Calculated properties

formula, case, functional, remark, result
SiHOCH3 adsorbed on Si-terminated HfSi(210) (axes b < c < a), -, rev-vdW-DF2, this method missed its lab check, "E_form using CH4, H2O, SiH4 and H2 gases as references -0.70 eV"
amorphous InGaZnO4, "19 O atoms (those within 4 Å of the defect) at an O vacancy holding two H (charge 0; as two H on metals; the missing O was bonded to 1 In, 1 Ga and 1 Zn; nearest metals Ga at 1.9 Å, Zn at 2.3 Å, In at 2.5 Å, Ga at 2.8 Å and Ga at 3.1 Å)", r²SCAN, not checked against measurements; a learned potential made the glass; includes a lasting rearrangement of the glass, mean initial-state chemical shift in O 1s binding energy with respect to the same sites in the defect-free host -0.02 eV